{"formula": "Re3VC2 (20-23)", "sg": "#194", "xc": "PBEsol", "surface energy [J/m2]": 3.52}